Within r²SCAN, BaSiSe3 (C2/m) is found to have a Se-site bond distance averaged over the first neighbor shell of 2.270 angstrom.